Computed values

amorphous SiO2 with 1.4 free OH per nm², ligand transfer O* + PF5 → O-PF4* + F*, which hands F to a top Si atom (originally bonded to 4 O), 1.45 nm² cell | rev-vdW-DF2//r²SCAN+rVV10 (remark: not checked against measurements; one patch of a glass that a learned potential made; the site is in a strained three-membered ring; the surface is metastable, as it has a lower form) | E_a from the adsorbed state 0.43 eV | relative energy of the transition state, with the separated reactants as zero -0.01 eV | effective barrier, defined as the largest rise from any state to a later state 0.43 eV
dimerized Si(100)-(2×1) with one terminal Si-Br bond per dimer atom, etch step (*Si)2(*SiBr)SiBr + MeOH(g) → (*Si)2(*SiBr)Si(OCH3) + HBr(g) (MeOH replacing Br), computational cell spanning 1.18 nm² in the surface plane | HSE06-D3(BJ)//r²SCAN+rVV10 (remark: r2SCAN+rVV10 missed its lab check on barriers) | E_a (from the adsorbed state) 0.94 eV | transition-state energy minus the sum of the isolated reactant energies 0.72 eV | E_a,rev (from adsorbed products) 0.71 eV | effective barrier (largest energy rise from an earlier to a later state along the pathway, including desorption) 0.94 eV
Ge(100)-(2×1), with one Br on each dimer atom, etch step (*Ge)GeBr3 → *GeBr + GeBr2(g) (GeBr2 leaving; once the site has reacted with 2 Br2), 1.28 nm² cell | HSE06-D3(BJ)//r²SCAN+rVV10 (remark: r2SCAN+rVV10 missed its lab check on barriers; a state is metallic, and so sensitive to the k-mesh; includes the strain of a crowded layer; other bonds change too; the group first parts from its back bond; the path was followed in a higher electronic state) | barrier from an intermediate, ΔE_a 0.81 eV